Computed values

r²SCAN + Landauer transport gives the Σ3 (112)[1-10] symmetric tilt grain boundary in fcc Cu (remark: this method missed its lab check) a RA product of 0.105 fΩ m², an average electron reflection coefficient of 10.6 % and a specific Landauer conductance (per unit area) of 1.008 ×10¹⁵ S/m².